First-principles data

Al6PAs5 [P-4m2], neutral V_{Al} defect (site 3 of 3), periodic cell with 48 atoms by DFT (r2SCAN) (remark: doubtful: the cell, or its vacuum, may be too small for this result) -> calculated width of the largest electronic gap close to EF 1.106 eV